Calculated properties

We ran HSE06 ΔSCF on r2SCAN+rVV10 geometries on a C atom (in a molecule with no bond to the surface; bonded to H and 2 C; one of 5 alike) of intact adsorbed PhSH on a-SiO$_2$ with OH coverage of 4.1 nm⁻² (at a coverage of 0.69/nm²) (remark: its lab check passed, but had no case like this; one small patch, and a learned potential made the glass; the surface is metastable, as it has a lower form) and found that its C 1s XPS binding energy referred to the vacuum level of the surface before adsorption and calibrated to a single measured peak is 289.67 eV.

When a C atom (bonded to 3 H and Si; one of 3 alike) of intact adsorbed trimethyl(pyrrolidino)silane on a-HfO$_2$ with OH coverage of 6.7 nm⁻² (at a coverage of 0.84/nm²) is calculated with r2SCAN ΔSCF on r2SCAN+rVV10 geometries (remark: its lab check passed, but had no case like this; one small patch, and a learned potential made the glass), the C 1s XPS binding energy referred to the vacuum level of the surface before adsorption and calibrated to a single measured peak is 289.06 eV.

We ran r2SCAN ΔSCF on r2SCAN+rVV10 geometries on a C atom (bonded to 3 H, and to Ir of the surface) of intact adsorbed CH3 on bare (111)-oriented iridium surface (at a coverage of 0.98/nm²) and found that its C 1s BE (vs. E$_F$, one-point calibration to experiment) is 282.53 eV.

When a C atom (in C3H9Si; bonded to 3 H and Si; one of 3 alike) of the adsorbed product of the step O-H* + SiMe3(NMe2) → O-SiMe3* + HNMe2 on hydroxyl-covered β-Ga$_2$O$_3$(010) slab with 5.8 terminal and 5.8 bridging OH per nm² of surface (at a coverage of 0.73/nm²) is calculated with r2SCAN ΔSCF on r2SCAN+rVV10 geometries (remark: its lab check passed, but had no case like this; the product may have lower forms), the C 1s XPS binding energy referred to the vacuum level of the surface before adsorption and calibrated to a single measured peak is 288.86 eV.

When the mean line of the regular C atoms inside the electrode in a stack of monoclinic HfO2(001) between TaC(001) electrodes is calculated with r2SCAN ΔSCF (remark: one small model of the interface), the C 1s BE (vs. E$_F$, calibrated to one measured line) is 283.01 eV.

When a C atom (bonded to 3 H and N; C-N 1.45 Å; one of 3 alike) of intact adsorbed Al(NMe2)3 on Ru(0001) with one hcp-bound O atom per four top-layer Ru atoms (2×2 periodicity) (at a coverage of 0.99/nm²) is calculated with PBEsol ΔSCF on r2SCAN+rVV10 geometries (remark: its lab check passed, but had no case like this), the C 1s BE (vs. E$_F$, one-point calibration to experiment) is 285.28 eV.

When a C atom (bonded to H, 2 C and Zn; one of 2 alike) of gaseous diisopropylzinc (Zn(iPr)2) (single molecule in vacuum) is calculated with PBEsol ΔSCF on r2SCAN+rVV10 geometries (remark: its lab check passed, but lacked some of these elements), the C 1s XPS binding energy on the vacuum scale with single-line experimental calibration is 289.62 eV and the C 1s binding energy shift relative to C bonded to 4 H in gas-phase CH$_4$ is -1.22 eV.

When a C atom (bonded to O and W; C-O 1.14 Å, C-W 2.10 Å; one of 2 alike) of intact adsorbed W(CO)6 on bare Si(100) p(2×2) surface with tilted dimers (at a coverage of 0.85/nm²) is calculated with PBEsol ΔSCF on r2SCAN+rVV10 geometries (remark: its lab check passed, but had no case like this; at best metastable, as a reacted form is lower; less sure, as electrons probably drifted into a level that the hole pulls down), the C 1s XPS binding energy referred to the vacuum level of the surface before adsorption and calibrated to a single measured peak is 292.28 eV.

When a C atom (bonded to H and 2 C; one of 2 alike) of intact adsorbed MgCp2 on bare NiSi(010), in the setting Pnma, whose b is the shortest axis (coverage 0.89 per nm²) is calculated with r2SCAN ΔSCF on r2SCAN+rVV10 geometries (remark: its lab check passed, but had no case like this; the thin slab distorts; the surface is metastable, as it has a lower form; partly dissociated, with a bond stretched by over 18%; at best metastable, as a reacted form is lower), the C 1s BE (vs. E$_F$, one-point calibration to experiment) is 284.40 eV.

When a C atom (in C3H7Si; bonded to 2 H and 2 C) of reacted Si(nPr)Cl3 (split into C3H7Si (on W) and 3 × Cl (on W)) on bare (110)-oriented tungsten surface (at a coverage of 0.88/nm²) is calculated with r2SCAN ΔSCF on r2SCAN+rVV10 geometries (remark: its lab check passed, but had no case like this; other products may be lower; a charge-transfer final state, so the main line may lie higher), the C 1s BE (vs. E$_F$, one-point calibration to experiment) is 284.81 eV.

When a C atom (bonded to 3 H and O) of intact adsorbed MeOH on a-InGaZnO$_4$ with OH coverage of 6.9 nm⁻² (at a coverage of 0.86/nm²) is calculated with r2SCAN ΔSCF on r2SCAN+rVV10 geometries (remark: its lab check passed, but had no case like this; one small patch, and a learned potential made the glass; the surface is metastable, as it has a lower form; at best metastable, as a reacted form is lower), the C 1s XPS binding energy referred to the vacuum level of the surface before adsorption and calibrated to a single measured peak is 291.74 eV.

We ran r2SCAN ΔSCF on r2SCAN+rVV10 geometries on a C atom (in C8H24N4Ta; bonded to 3 H and N; one of 8 alike) of reacted Ta(NMe2)5 (split into C8H24N4Ta (on Al and O) and C2H6N (on Al)) on bare α-Al2O3(0001) (coverage 0.73 per nm²) (remark: its lab check passed, but had no case like this; other products may be lower) and found that its C 1s XPS binding energy referred to the vacuum level of the surface before adsorption and calibrated to a single measured peak is 290.91 eV.

We ran HSE06 ΔSCF on r2SCAN+rVV10 geometries on a C atom (bonded to H and 2 N) of gaseous N,N'-diisopropylformamidine (HiPr-fmd) (isolated molecule) and found that its C 1s XPS binding energy on the vacuum scale with single-line experimental calibration is 292.03 eV and its C 1s binding energy shift relative to C bonded to 4 H in gas-phase CH$_4$ is 1.19 eV.

We ran r2SCAN ΔSCF on r2SCAN+rVV10 geometries on a C atom (in C12H15Ru; bonded to H, 2 C and Ru; one of 7 alike) of reacted (benzene)(1,3-cyclohexadiene)ruthenium (turned into C12H15Ru (with H from the slab, on Si)) on H:Si$_{0.5}$Ge$_{0.5}$(100)-(2×1) with both atoms of every dimer singly H-terminated (at a coverage of 0.82/nm²) (remark: its lab check passed, but had no case like this; one random arrangement of the alloy; other products may be lower) and found that its C 1s XPS binding energy referred to the vacuum level of the surface before adsorption and calibrated to a single measured peak is 289.36 eV.

When a C atom (bonded to O and 2 C; one of 2 alike) of intact adsorbed acetylacetone (enol) on clean GaAs(110) (at a coverage of 0.74/nm²) is calculated with PBEsol ΔSCF on r2SCAN+rVV10 geometries (remark: its lab check passed, but had no case like this; less sure, as electrons probably drifted into a level that the hole pulls down), the C 1s XPS binding energy referred to the vacuum level of the surface before adsorption and calibrated to a single measured peak is 291.72 eV.

When a C atom (in CH3; bonded to 3 H, and to 3 Co of the surface; one of 2 alike) of reacted GaMe3 (split into CH3Ga (on Co) and 2 × CH3 (on Co)) on bare (0001)-oriented cobalt surface (at a coverage of 1.19/nm²) is calculated with PBEsol ΔSCF on r2SCAN+rVV10 geometries (remark: its lab check passed, but had no case like this; other products may be lower), the C 1s BE (vs. E$_F$, one-point calibration to experiment) is 284.00 eV.

We ran PBEsol ΔSCF on r2SCAN+rVV10 geometries on a C atom (bonded to H, O and 2 C) of intact adsorbed iPrOH on TiSi$_2$(001) (Strukturbericht C54, clean surface) (at a coverage of 0.64/nm²) (remark: its lab check passed, but had no case like this; the thin slab distorts; the surface is metastable, as it has a lower form) and found that its C 1s BE (vs. E$_F$, one-point calibration to experiment) is 287.44 eV.

When a C atom (bonded to H, C and N; 4.3 Å above the adsorbate-free surface's top heavy atom) of intact adsorbed imidazole on bare Cu(111) (coverage 1.14 per nm²) is calculated with r2SCAN ΔSCF on r2SCAN+rVV10 geometries (remark: its lab check passed, but had no case like this; the hole is probably overscreened in this small cell; a charge-transfer final state, so the main line may lie higher), the C 1s BE (vs. E$_F$, one-point calibration to experiment) is 286.27 eV.

We ran r2SCAN ΔSCF on r2SCAN+rVV10 geometries on a C atom (in C4H10Al; bonded to 3 H and C; 3.3 Å above the adsorbate-free surface's top heavy atom) of reacted AlEt3 (split into C4H10Al (on Mo) and C2H5 (on Mo)) on bare (110)-oriented molybdenum surface (at a coverage of 0.89/nm²) (remark: its lab check passed, but had no case like this; other products may be lower) and found that its C 1s BE (vs. E$_F$, one-point calibration to experiment) is 284.61 eV.

We ran r2SCAN ΔSCF on r2SCAN+rVV10 geometries on a C atom (in CF; bonded to F, and to 2 Ru of the surface) of reacted CF2 (split into CF (on Ru) and F (on Al)) on bare RuAl(110) (coverage 1.00 per nm²) (remark: its lab check passed, but had no case like this; other products may be lower) and found that its C 1s BE (vs. E$_F$, one-point calibration to experiment) is 285.46 eV.

When a C atom (bonded to H, 2 C and Zr; one of 5 alike) of intact adsorbed ZrCp(NMe2)3 on clean MgO(100) (at a coverage of 0.71/nm²) is calculated with HSE06 ΔSCF on r2SCAN+rVV10 geometries (remark: its lab check passed, but had no case like this; a bond of the surface opens), the C 1s XPS binding energy referred to the vacuum level of the surface before adsorption and calibrated to a single measured peak is 289.06 eV.

We ran RPBE ΔSCF on r2SCAN+rVV10 geometries on a C atom (bonded to H, N and C, and to Rh of the surface; one of 2 alike) of intact adsorbed pyridine on bare (111)-oriented rhodium surface (at a coverage of 1.01/nm²) (remark: its lab check passed, but had no case like this) and found that its C 1s BE (vs. E$_F$, one-point calibration to experiment) is 284.80 eV.

We ran PBEsol ΔSCF on r2SCAN+rVV10 geometries on a C atom (bonded to H, O and C, and to Ti of the surface) of intact adsorbed MeCHO on bare TiN(100) (coverage 0.86 per nm²) (remark: its lab check passed, but had no case like this) and found that its C 1s BE (vs. E$_F$, one-point calibration to experiment) is 284.60 eV.

When a C atom (in C4H11NSi; bonded to 3 H and N; C-N 1.50 Å) of reacted SiMe3(NMe2) (split into C4H11NSi (on N and Si), H (on N) and CH3 (on Si)) on clean β-Si$_3$N$_4$(0001) surface (at a coverage of 0.67/nm²) is calculated with HSE06 ΔSCF on r2SCAN+rVV10 geometries (remark: its lab check passed, but had no case like this; the surface is metastable, as it has a lower form; other products may be lower), the C 1s XPS binding energy referred to the vacuum level of the surface before adsorption and calibrated to a single measured peak is 292.62 eV.

We ran HSE06 ΔSCF on r2SCAN+rVV10 geometries on a C atom (bonded to 3 H and C; one of 3 alike) of gaseous triethoxyphosphine (P(OEt)3) (single molecule in vacuum) and found that its C 1s XPS binding energy on the vacuum scale with single-line experimental calibration is 290.67 eV and its C 1s binding energy shift relative to C bonded to 4 H in gas-phase CH$_4$ is -0.17 eV.

We ran PBEsol ΔSCF on r2SCAN+rVV10 geometries on a C atom (bonded to H, 2 C and Hf; one of 5 alike) of intact adsorbed HfCp(NMe2)3 on clean NiAl(110) (at a coverage of 1.08/nm²) (remark: its lab check passed, but had no case like this; the hole is probably overscreened in this small cell; a charge-transfer final state, so the main line may lie higher) and found that its C 1s BE (vs. E$_F$, one-point calibration to experiment) is 285.45 eV.